Computed values

vdW-DF2 run on Ga3In3Pt2Zr8 (I4/mmm) (remark: doubtful: it includes the strain energy of another functional's geometry) finished: ΔH_mix relative to Zr4PtIn3 (P4/mmm) and Zr4PtGa3 (P4/mmm) = 23.24 meV per atom